Computed values

We ran DD-r2SCAN on B on Si's site next to S on O's site in alpha-quartz SiO2 (space group P3221) (in its lowest form at each charge) (remark: the supercell may bias an open shell's anisotropy; not checked against measurements) and found that its minimum principal component of the elastic dipole tensor for q = 0 (positive = expansive) is -3.1 eV, its P2 (q = 0), elastic dipole tensor eigenvalue with P1 ≤ P2 ≤ P3 (positive for expansion) is -0.9 eV and its highest principal component of the elastic dipole tensor, P_max (charge state 0, positive for expansion of the host) is 13.1 eV.

We ran r2SCAN+rVV10 on monoclinic P21/c HfO2 co-doped with La (9.38%) and V (9.38%) on the cation sublattice (unstressed, disorder represented by a single Hf26La3V3O64 quasirandom cell) (remark: not checked against measurements) and found that its K_VRH is 154 GPa and its shear modulus (Voigt–Reuss–Hill average) is 74 GPa.

We ran r2SCAN on a Bi-on-Nb substitution (Bi(Nb)) in NbC (space group No. 225) and found that its Bi Bader charge is 1.47 e, its Bi magnetic moment is 0 μ_B, its defect relaxation volume is 9.6 Å^3 and its shortest Bi-C interatomic distance is 2.34 Å.

We ran RPBE//rev-vdW-DF2 on the reaction Ni(CH2CHCH2)(Cp)* → Ni(Cp)* + CH2CHCH2* on Ni/Si-terminated NiSi(010) (axes b < a < c) and found that its forward activation barrier from the adsorbed reactant is 0.03 eV and its Ea,app (from the gas-phase reactant) is -0.59 eV.

When the aqueous-phase oxidation of SiH2(SiH3)-SiH3 (a model cluster for silicon) by HO2⁻ at the Si-Si bond (stepwise oxidation mechanism, 2 additional explicit waters, etchant concentration 1 mol/L) is calculated with r2SCAN-D4/SMD//B3LYP-D4 (remark: this method missed its lab check; the vibrations don't confirm a saddle), the first transition-state free energy referenced to the reactants at infinite separation (silicon–oxygen bond formation, 25 °C) is 32.4 kJ mol⁻¹.

When the band of the W-O stretch of O bonded to C and two W (mixed with the skeletal bend at C bonded to O, Ru and three W; one mode per cell) at the reacting site after the step Ru(dmbd)(CO)3 → Ru(dmbd)(CO)2* + CO* (dmbd = 2,3-dimethylbutadiene) on W(110) (clean) (supercell cross-section 1.1 nm²) is calculated with PBEsol (remark: not checked against measurements; the product may have lower forms), the IIR per cell (E ⊥ surface) is 0.0 km/mol.

When N on C's site next to N on C's site in 4H-SiC (space group P63mc) (in its lowest form at each charge) is calculated with HSE06 (remark: the pair may not be bound; its two charges lie on unlike sites or axes; not checked against measurements), the (+1/0) charge transition level above the VBM at -1.5% hydrostatic volume change is 2.840 eV, the (+1/0) charge transition level above the VBM at -2% biaxial strain in the (001) plane is 2.929 eV and the defect level E(+1/0) − Ev in the most stable orientation, uniaxially stressed along [100] to -1% strain is 2.713 eV.

We ran DD-PBE0 on HSE06 geometries on an O–C defect pair (O(N)–C(N)) in zinc-blende BN (charge +1, spin 1/2, about C1 symmetry, nucleus: O with 4 B at 1.61 to 1.67 Å, part of the defect, 2.58 Å from the atom with the most spin) and found that its isotropic ¹⁷O HFCC is 0.92 MHz, its ¹⁷O dipolar hyperfine coupling T (A∥ = a_iso + 2T) is -0.38 MHz, its eQV_zz/h at the ¹⁷O nucleus is 0.89 MHz and its Voronoi atomic spin population ρ is 0.001 electrons.

When the TiN/o-Hf0.5Zr0.5O2/TiN stack in short circuit ((001)-oriented Pca2_1 film, Ti-terminated (111) electrodes) (8 cation planes thick, ordered alloy, rock-salt TiN strained to fit the film, abrupt single-domain model, polarization counted from cubic fluorite, with Al in place of the metal of the electrode's first plane at its top interface, at the top electrode) is calculated with r2SCAN+rVV10 (remark: this method missed its lab check; includes any change in the interface's bonding), the effective screening length λ_eff is 0.050 Å.

We ran rev-vdW-DF2//r2SCAN+rVV10 on the reaction 1/2 Cl2(g) → Cl(surface) on initially bare Si(111), with adatoms and rest atoms (2×2), after adsorbing 2.6 Cl per nm² (1.53 nm² cell) (remark: r2SCAN+rVV10 missed its lab check on metals; a rebuilt layer, which a real surface needn't reach) and found that its mean reaction energy between zero coverage and this coverage is -2.64 eV and its mean energy change of the reaction on going from 1.3 nm⁻² to this coverage is -2.77 eV.

We ran PW6B95-D3(BJ)//ωB97X-D3(BJ) on an oxidative-addition intermediate in the homogeneous gas reaction between Mo(CO)5 and GeH4 that produces MoH(GeH3)(CO)5 (total spin 0, having both the existing and the new bonds) (remark: not checked against measurements) and found that its H − H(separated reactants) at 298 K is -73.4 kJ mol⁻¹.

When the transition state of the gas-phase ligand exchange PtH2(CH3)Cp + AlH3 → PtH3Cp + AlH2(CH3) (singlet path, step 1 of 2) is calculated with ωB97X-D3(BJ), the Pt–C separation for the bond that undergoes scission in the reaction is 2.11 Å, the Pt-C MBO (bond broken on reaction) is 0.76, the Al–H separation for the bond that undergoes scission in the reaction is 1.61 Å, the Al-H MBO (bond broken on reaction) is 0.82, the Pt-H internuclear distance for the bond formed in going from reactants to products is 2.31 Å and the Mayer bond order of the new Pt–H bond made by the reaction is 0.10.

We ran PBE0-D3(BJ)/SMD//B3LYP-D4 on the aqueous cleavage of the Ge-O bond of Ge(OH)3-OSiH3 (a cluster model of SiGe's oxide) by acid hydrolysis with H3O⁺ (2 further explicit waters, etchant at 1 mol/L, associative path) (remark: this method missed its lab check; probably too high, as the hydronium must stay beside the bond) and found that its ΔGRC relative to isolated reactants (T = 25 °C) is 19.1 kJ mol⁻¹, its G(first intermediate, adduct) − G(separated reactants) at 25 °C is 42.0 kJ mol⁻¹, its relative Gibbs energy of TS2 (hydrogen transfer, 25 °C, separated reactants as zero) is 58.4 kJ mol⁻¹, its Gibbs free energy of the second intermediate (adduct) relative to the separated reactants at 25 °C is 46.5 kJ mol⁻¹, its G(TS3, Ge-O breaking + H transfer) − G(separated reactants) at 25 °C is 51.9 kJ mol⁻¹ and its relative Gibbs energy of the post-reaction complex (25 °C, separated reactants as zero) is 33.0 kJ mol⁻¹.

We ran HSE06 on r2SCAN geometries on an In atom (bonded to 5 O; to 6 O without the defect; 2.49 Å from the defect) at an O vacancy (charge +2; the missing O was bonded to 4 In; nearest metals In at 2.2 Å, In at 2.5 Å, In at 2.5 Å, In at 2.6 Å and In at 3.1 Å) in amorphous indium gallium zinc oxide with an atomic ratio of In:Ga:Zn = 4:1:1 (remark: such values missed their lab check, which had only other elements; a learned potential made the glass) and found that its indium-115 quadrupolar coupling C_Q is -280 MHz.

We ran r2SCAN+rVV10 on the removal of one surface atom as GeF(g) on OH/H-terminated Ge(100)-(2×1), one OH and one H per dimer with the OH all on one side of the row, with 2.3 OH per nm² replaced by F (1.28 nm^2 surface supercell) (remark: not checked against measurements; an upper bound) and found that its energy required for removal at the least strongly held site found, any ligands being taken from the surface is 4.88 eV.

We ran rev-vdW-DF2 on a 4-atom Co cluster on bare hexagonal La2O3(0001) (most stable structure located, not reacted with the substrate) (remark: the same calculation in r2SCAN+rVV10 missed its lab check) and found that its Eb/n relative to isolated adatoms (positive = attractive) is 1.80 eV, its energy to remove one atom from the cluster as an isolated adatom is 2.36 eV, its excess energy per atom relative to the bulk metal is 1.87 eV, its average binding energy per atom of the supported cluster, free-atom reference (positive = bound) is 3.30 eV and its E_frag (2 + 2 atoms, fragments adsorbed) is 2.75 eV.

We ran r2SCAN on a Pt-on-Al substitution (Pt(Al)) in alpha-Al2O3 (space group No. 167) (ground-state configuration in each charge state) (remark: not checked against measurements) and found that its relaxation volume in charge state +1 with the Fermi level at the valence band maximum is 7.0 Å^3, its relaxation volume ΔV_rel of the +1 charge state, Fermi energy at the conduction band edge is 15.0 Å^3, its slope of defect formation energy vs. (001) biaxial tensile strain, charge state +1, Fermi level at VBM is -101 meV/% and its dE^f/dε under [100] uniaxial tension, charge state +1, EF = EV is -36 meV/%.

We ran PBEsol on HSE06 geometries on an In–F defect pair (In(Ga)–F(N)) in wurtzite GaN (charge +1, spin 1/2, about Cs symmetry, nucleus: Ga with 4 N at 1.93 to 1.97 Å, 5.52 Å from the atom with the most spin, mean of 2 alike) (remark: this charge is never the stable one; the isotropic part lacks core polarization) and found that its A_iso(⁶⁹Ga) is 26.8 MHz and its b(⁶⁹Ga) (axial hf term, A∥ = a + 2b) is 1.17 MHz.

We ran r2SCAN ΔSCF on r2SCAN+rVV10 geometries on a Pt atom (in C8H13Pt; bonded to 7 C, and to Al of the surface) of the adsorbed product of the step Pt(MeCp)Me3 → Pt(MeCp)Me2* + Me* on Al(111) (clean surface) (adsorption density 0.91 nm⁻²) (remark: its lab check passed, but had no case like this; its calibration, in a metal, may not carry over; the product may have lower forms; less sure for a transition metal in a compound) and found that its Pt 4f7/2 BE (vs. EF, one-point calibration to experiment) is 72.86 eV.

When vacancy-assisted Cd migration in TiSi2 (space group No. 63) (on the Si site, paired with a V_Si, axes a < c < b) is calculated with optB86b-vdW on r2SCAN geometries (remark: not checked against measurements; activation energies built on it missed their lab check), the migration barrier Em (∥ [100]) is 0.62 eV, the upper limit of the migration energy within the (010) plane is 0.65 eV, the Em (3D), upper bound is 2.11 eV and the highest saddle-point energy for solute jumps, relative to the most stable solute–vacancy pair is 0.32 eV.

We ran optB88-vdW//rev-vdW-DF2 on the reaction Ru(acac)2(CO)* → Ru(acac)(CO)* + acac* on Ru(10-15) (acac: acetylacetonate) (remark: the same calculation in rev-vdW-DF2 missed its lab check; the barrier may be too low, as DFT didn't follow the whole path) and found that its forward activation barrier from the adsorbed reactant is 0.30 eV.

When the MeCpH-forming step cyclo[C(CH3)CH2CH2CHCH]* → MeCpH* + H* on Ir (100) (MeCpH: 1-methylcyclopentadiene) is calculated with harmonic transition-state theory on rev-vdW-DF2 (remark: this method missed its lab check on barriers), the lg(k_fwd/s⁻¹) at 200 °C is 12.9, the lg(k_fwd/s⁻¹) at 300 °C is 12.9, the lg(k_fwd/s⁻¹) at 400 °C is 12.9 and the base-10 logarithm of the per-site reverse rate constant in s⁻¹ at 300 °C and unit coverages is 4.5.

We ran ωB97X-D3(BJ) on the product complex of the gas-phase protolysis InCp + PH3 → In(PH2) + CpH (multiplicity = 1) and found that its In–C separation for the bond that undergoes scission in the reaction is 3.12 Å, its In-C MBO (bond broken on reaction) is 0.26, its H–P separation for the bond that undergoes scission in the reaction is 5.36 Å, its H-P MBO (bond broken on reaction) is 0.00, its In-P internuclear distance for the bond formed in going from reactants to products is 2.60 Å and its Mayer bond order of the new In–P bond made by the reaction is 0.88.

When vacancy-assisted Fe migration in RuSi (space group No. 221) (substituting for Si, as a complex with a vacant Si site) is calculated with optB86b-vdW on r2SCAN geometries (remark: the same calculation in r2SCAN missed its lab check), the extrinsic diffusion activation energy (fixed vacancy concentration) is 2.92 eV.